Q: What does PBEsol give for Fe2Mn2Ni (#107) (remark: not the ground state)?
A: The density is 8.493 g/cm³, the mean distance to the nearest neighbour is 2.401 Å, the lattice constant a is 2.796 Å, the lattice constant c is 14.02 Å and the mean distance from the Mn site to its 14 nearest neighbours is 2.582 Å.

Q: What does PBE+D3 give for MgHgI4 (#115) (remark: doubtful)?
A: The hole mass (harmonic mean over directions) is 0.913 m_e.